formula	symmetry	system	method	remark	result
reaction of adsorbed cyclo[C(CH2CH3)(O)CCHCHCH] with adsorbed O to adsorbed cyclo[C(CH2CH3)(O)CCCHCH] and OH on Ru(10-15)	-	-	harmonic transition-state theory on RPBE//rev-vdW-DF2	-	log10 of the forward rate constant in s⁻¹ at 200 °C, per site at unit coverages -2.6; log10 of the forward rate constant in s⁻¹ at 300 °C, per site at unit coverages 0.2; log10 of the forward rate constant in s⁻¹ at 400 °C, per site at unit coverages 2.2; common logarithm of the rate constant of the back reaction in s⁻¹ per site, at 300 °C and unit coverages 0.1
one N2 molecule on free-standing monolayer h-BN with a triangular nine-atom hole (six B and three N) whose 9 rim atoms each carry one H	-	-	HSE06-D3(BJ) on r2SCAN+rVV10 geometries	r2SCAN+rVV10 missed its lab check on the few such cases measured	Ead at the equilibrium physisorption distance (negative means bound) -0.151 eV
interstitial O in amorphous In-Ga-O with an In/Ga atomic ratio of 2/1	-	at a site where it rests at charge 0 as a peroxide ion, with O bonded to In at 2.12 Å, In at 2.19 Å, and O bonded to In at 2.22 Å, In at 2.25 Å, In at 2.35 Å, Fermi level at the conduction band minimum, against ½O2	HSE06	a learned potential made the glass; not checked against measurements, and a related check on crystals missed; one site in one model	charged-state formation energy (q = 0) 0.86 eV; charged-state formation energy (q = -2) -0.63 eV
beta-trisilicon tetranitride	-	indium at the silicon position (In_Si), charge -3, In relaxed off the site, like an interstitial beside a vacancy, no free-carrier scattering, 1e20 defects/cm³, averaged over directions	PBEsol (partly with r2SCAN force constants) + T-matrix and Boltzmann transport	the same calculation in r2SCAN missed its lab check on dopants that give free carriers; the defect's scattering is probably a little low; this method makes the pure crystal's conductivity far too high	κL at 200 K 63.9 W/m·K; κL at 400 K 41.8 W/m·K; κL at 600 K 32.2 W/m·K
the Cu adatom on Al/Cu-terminated D513 Cu2Al3(11-20)	-	ideal cut	RPBE	not checked against measurements; this ideal face wouldn't be stable in equilibrium	effective formation energy at 300 °C relative to the stoichiometric bulk crystal -0.02 eV
gas-phase dissociative ionization e⁻ + Ir(EtCp)(cod) → Ir(EtCp) + cod⁺ + 2 e⁻	-	cod: 1,5-cyclooctadiene	ωB97M-V//ωB97X-D3(BJ)	not checked against measurements	0 K thermochemical threshold energy 13.74 eV
InGaZnO4	P2/m	Zn on Ga's site, Ga and Zn ordered in rows, charge 0, spin 1/2, about Cs symmetry, nucleus: Ga with 5 O at 1.88 to 2.00 Å, 1.94 Å from the atom with the most spin	DD-PBE0 on HSE06 geometries	-	CQ(⁶⁹Ga) 23.4 MHz; Voronoi spin population of the atom -0.011 electrons
amorphous SiO2 network	-	one HCl molecule	transition-state theory on rev-vdW-DF2 on r2SCAN+rVV10 geometries	not checked against measurements; a learned potential made the glass; may hold only below about 10^5 Pa; uncertain by an order of magnitude or more; a real film may be far more permeable	log10 permeability in mol/(m s Pa) at 25 °C (dilute-gas limit, median of 5 cells) -38.5